DFT results

Compound, Symmetry, Case, Functional, Remark, Result
cubic FeCo₂Ge, "Fm-3m, no. 225", -, MS2, -, density of states within about 0.4 eV of the Fermi level 0.605 states/eV per atom; spin polarisation near the Fermi level -44.40 %; largest spin moment on one atom 2.963 μB
orthorhombic Ta₂VRu₅, "Pbam, no. 55", -, r2SCAN+SOC, doubtful: it includes the strain energy of another functional's geometry, formation energy -0.39 eV/atom
VNi12Ga3, P4/mmm, -, GGA-PBEsol, -, formation energy -0.33 eV/atom
TiAgIn, -, "(11-20) surface slab, thickness ≈ 9 Å", HSE, -, work function 4.51 eV
trigonal Ba₂SrFeSn₂O₉, "P3m1, no. 156", -, HSE, doubtful: the cell and its end members may not have kept one structure, energy of mixing from Sr3FeSn2O9 and Ba3FeSn2O9 in the P-3m1 structure 1.829 meV/atom
SrTeO3, P21/c, "Bi substituting for Te, 1 in 8", GGA-PBEsol, -, substitution energy 1.74 eV
tetragonal Ni₄Cu₄Zn, "I4/mmm, no. 139", "(001) surface plane, 7.1 Å thick film", HSE, doubtful: it includes the strain energy of another functional's geometry, surface energy 1.74 J/m2
trigonal Hf₂TiV₂S₁₀, "P-3m1, no. 164", "Bi replacing vanadium, 1/6 substitution", r2SCAN+rVV10, -, net spin moment of the cell 4.003 μB
MnSe, P4/nmm, "Cl substituting for Se, 1 in 16", HSE, doubtful, net spin moment of the cell 0.000 μB; largest spin moment on one atom 4.345 μB
ScIrSn, P-62m, "(10-10) surface, 19.5 Å film", HSE, doubtful: it includes the strain energy of another functional's geometry, surface energy 1.65 J/m2
quartz (SiO₂), "P3₂21, no. 154", "Re replacing Si, 1/9 substitution", TASK, -, net spin moment of the cell 0.999 μB
trigonal Hf₂NiCu₃Al₂, "P3m1, no. 156", "(11-20) surface plane, 6.2 Å thick film", MACE-MPA-0 (machine-learned potential), -, surface energy 1.64 J/m2
tetragonal CaNiGa₆, "P4/mmm, no. 123", -, r²SCAN, -, density of states within about 0.4 eV of the Fermi level 0.257 states/eV per atom
orthorhombic Na₂CdBr₄, "Cmmm, no. 65", -, HISS+SOC, -, computed widest gap near the Fermi level 4.799 eV; computed gap between filled and empty levels 4.799 eV
monoclinic Pt₃Si, -, -, r²SCAN, -, volume 14.9 Å³/atom
monoclinic Ag₂HgGeSe₃Te, "Cm, no. 8", -, r²SCAN, -, lattice constant a 8.620 Å; lattice constant b 8.448 Å; lattice constant c 7.424 Å; density 6.361 g/cm³; mean distance to the nearest neighbour 2.520 Å; β of the conventional cell 124.5 °